compound & space group & functional & remark & calculated energy band gap [eV] \\
\hline
InSbTe3 & #160 & HSE06+D3 & - & 0.07 \\
Lu8Y7BiO24 & #164 & r2SCAN0 & - & 4.88 \\
Y2Se3 & Ia-3 & HSE & - & 2.66 \\
Bi4GeS7 & #164 & G0W0 with spin-orbit coupling & - & 0.72 \\
ZrSbSe & #62 & r²SCAN & - & 0.00 \\
AgZn2GaS4 & #121 & r²SCAN & - & 2.02 \\
Al2SiSe & #122 & r2SCANh & - & 1.89 \\
AuIn3P2Te2 & #115 & r2SCAN+rVV10 & - & 0.00 \\
SrSb2O4 & #12 & HSE & - & 3.94 \\
TaO(AsO4) & #62 & HSE & - & 4.76 \\
ThCo2Al5 & #71 & r²SCAN & - & 0.00 \\
Ho8PtCu8Pb7 & #42 & r²SCAN & 4f levels left out & 0.00 \\
LiHf27Zr26N54 & #2 & r²SCAN & - & 0.00 \\
CuGa2AsSe2 & #119 & DD-r2SCANH with spin-orbit coupling & - & 0.72 \\
CoHF3 & #14 & HSE & - & 5.17 \\
Ga15CrSi16O48 & #8 & PBE0 & - & 3.66 \\